Simulation summary

We ran DFT (PBEsol) on the Mn-vacancy pair (MnTi–VTi) in TiN (in the lowest form on its migration path) (remark: a rival form or path lies close; not checked against measurements) and found that its lowest principal elastic dipole moment (positive sign: defect expands the lattice) is -11.4 eV, its P$_{2}$, elastic dipole tensor eigenvalue with P$_{1}$ ≤ P$_{2}$ ≤ P$_{3}$ (positive for expansion) is -10.5 eV and its largest principal value of the elastic dipole tensor (positive for lattice expansion) is -10.5 eV.

We ran ωB97M-V//ωB97X-D3(BJ) on the protonolysis reaction W(OH)F5(g) + H2O(g) → W(OH)2F4(g) + HF(g) (remark: this method missed its lab check on transition metals' reaction enthalpies) and found that its ΔH$_{r}$(T = 298 K) is 21.4 kJ/mol, its Gibbs free energy change for the reaction at 100 °C and 1 bar is 24.3 kJ/mol, its Gibbs free energy change for the reaction at 200 °C and 1 bar is 24.5 kJ/mol, its Gibbs free energy change for the reaction at 300 °C and 1 bar is 24.5 kJ/mol and its Gibbs free energy change for the reaction at 400 °C and 1 bar is 24.3 kJ/mol.

We ran PBEsol on HSE06 geometries on the Ag-Ga pair (AgZn–GaZn) in ZnO (charge +1, spin 1/2, about C1 symmetry, nucleus: Zn with 4 O at 1.96 to 1.99 Å, 3.07 Å from the atom with the most spin) (remark: the isotropic part lacks core polarization) and found that its isotropic part of the zinc-67 hyperfine coupling is -4.83 MHz and its ⁶⁷Zn anisotropic hyperfine constant b (A∥ = a + 2b) is 1.21 MHz.

We ran transition-state theory on r2SCAN+rVV10 on Zn/Au(100), single adatom at a close-packed step (remark: this method missed its lab check on barriers) and found that its step-edge diffusion hop rate per path along the lower side of the step at 25 °C is 5000 s⁻¹, its step-edge diffusion hop rate per path along the lower side of the step at 100 °C is 320000 s⁻¹, its step-edge diffusion hop rate per path along the lower side of the step at 250 °C is 3.6e+07 s⁻¹ and its step-edge diffusion hop rate per path along the lower side of the step at 400 °C is 4.9e+08 s⁻¹.

We ran PBEsol at r2SCAN's lattice on the Si-vacancy pair (SiAs–VGa) in GaAs (charge -2, C3v symmetry, local vibrational mode: the only one, 2-fold degenerate) and found that its harmonic vibrational frequency (64-site supercell, single k-point) is 354 cm^-1.

When the reaction Rh(EtCp)(chd)* → Rh(cyclo[C(CHCH3)CHCHCHCH])(chd)* + H* on Rh(100) (chd: 1,3-cyclohexadiene) is calculated with r2SCAN+rVV10//rev-vdW-DF2 (remark: this method puts whole depositions too far uphill; a bond is so stretched that an adsorbate may be little more than its pieces; an adsorbate's ring lies on the surface, and has nearly left its metal), the reaction energy with each species adsorbed separately is -3.58 eV.

We ran DFT (r2SCAN) on an O atom (of a hydroxyl; neighbours In at 2.17 Å (which has 6 O), Ga at 2.28 Å (6 O), In at 2.35 Å (5 O); H at 0.979 Å; 0.98 Å from the defect) at interstitial H (charge -1; as a hydroxyl; nearest metals In at 2.5 Å, In at 2.7 Å, In at 2.8 Å, Ga at 2.8 Å and Ga at 2.9 Å) in amorphous In-Ga-Zn oxide (In:Ga:Zn = 10:1:1) (remark: not checked against measurements; a learned potential made the glass; it may ionize in a larger cell; metals trap two of the electrons, and in HSE06 such forms are almost never as stable as charge +1; without the cell's charged background, about 0.2 eV higher per unit of positive charge; with the core hole its sign may differ) and found that its initial-state O 1s core-level shift (CLS) from the mean O binding energy in the defect-free film is 0.45 eV and its initial-state O 1s core-level binding energy shift relative to the same atom in the defect-free structure is 0.13 eV.

When an O atom (bonded to 2 Ga and 1 Zn; 3.05 Å from the defect) at interstitial H (charge +1; as a hydroxyl; nearest metals Zn at 2.4 Å, Ga at 2.5 Å, Zn at 2.6 Å, Ga at 2.6 Å and Zn at 2.8 Å) in amorphous Ga-Zn-O with Ga:Zn = 1:5 is calculated with LAK on r2SCAN geometries (remark: such values missed their lab check; a learned potential made the glass), the ¹⁷O quadrupole coupling C_Q (eQV_zz/h) is 4.64 MHz.